Computed values

* BaCuAgO$_{2}$ in C2/c: r2SCAN electron band mass 1.29 m_e
* H$_{6}$Cu$_{3}$NiO$_{6}$Cl$_{2}$ in R$\bar{3}$m: PBEsol unit-cell parameter a 6.944 Å, lattice parameter c 13.23 Å
* In$_{4}$Bi in C2/m, (010) facet, 4.7 Å thick layer: PBEsol N(E) within ~0.2 eV of E$_{F}$ 0.373 states/eV per atom
* Ag2CdSiSe4 in I-42m: B3LYP computed largest gap near E$_{F}$ 1.658 eV, computed energy gap between occupied and unoccupied states 1.658 eV
* Ti$_{3}$VCo$_{4}$ in P4/mmm: r2SCAN net spin moment 0.6 μB per atom
* Ta$_{8}$Pt in Fmmm, (001) facet, 20.5 Å thick layer: r2SCAN E$_{surf}$ 2.9 J/m^2
* Cd$_{3}$ZnSSe$_{3}$ in Amm2, Al-for-Zn substitution, 1 of 4 replaced: HSE06 computed largest gap near E$_{F}$ 1.645 eV, computed energy gap between occupied and unoccupied states 0.000 eV
* ScSbTe$_{3}$ in Pnma, (010) facet, 8.4 Å thick layer: WC (remark: doubtful: it includes the strain energy of another functional's geometry) E$_{surf}$ 0.4 J/m^2
* Nb$_{2}$MoRu$_{4}$Ag in P4/mmm: SG4 N(E) within ~0.4 eV of E$_{F}$ 0.762 states/eV per atom
* ZrRhGa in P-62m, (10-10) surface, 6.2 Å film: r2SCAN electron work function 3.9 eV
* La$_{4}$GeSb in P2$_{1}$/m, (100) facet, 12.2 Å thick layer: r2SCAN N(E) within ~0.2 eV of E$_{F}$ 0.823 states/eV per atom
* Hf3Ta2S2Se8 in Cm, sheet, 1 layer: rVV10 N(E) within ~0.2 eV of E$_{F}$ 0.384 states/eV per atom